Calculated properties

(010) Cd$_2$Sn$_2$SbAs$_3$ surface (space group No. 5)
functional: r2SCAN+rVV10
surface energy σ: 0.68 J/m²

Zn2TeSe (space group P3m1), (11-20) surface
functional: r2SCAN+rVV10
surface energy σ: 0.38 J/m²

yttrium zirconium oxide Y$_3$ZrO (space group No. 221), (221) face
functional: r2SCAN+rVV10
surface energy σ: 1.38 J/m²

(310) filled skutterudite LaRu$_4$As$_{12}$ surface
functional: DFT-r2SCAN
surface energy σ: 1.31 J/m²